formula, symmetry, case, method, result
BaMnPbBi, Imm2, "+3.6% uniaxial strain along [001], other dimensions held", DFT (PBE), avg. NN distance rNN 3.147 Å; shortest bond length from Ba to its first coordination sphere 3.607 Å; longest Ba bond length in the first coordination shell 4.175 Å
TiVGe2Si2, C2, +3.6% shear strain between [010] and [100], r2SCAN meta-GGA, avg. NN distance rNN 2.527 Å; shortest bond length from Si to its first coordination sphere 2.496 Å; longest Si bond length in the first coordination shell 3.287 Å
monoclinic TiIrNi2Si4, "Pm, no. 6", keeping the TiIrPd2Si4 lattice, DFT (PBEsol), avg. NN distance rNN 2.427 Å; mean distance between the Ni site and its first-shell neighbors 2.544 Å
tetragonal praseodymium oxybromide, "P4/nmm, no. 129", keeping the PrOCl lattice, DFT (PBE), avg. NN distance rNN 2.613 Å; average Br-site bond length (18 nearest neighbors) 3.466 Å